{"compound": "Rh4CuAl5", "space_group": "P4/mmm", "method": "MGGAC", "density of states within about 0.2 eV of the Fermi energy [states/eV per atom]": 0.227}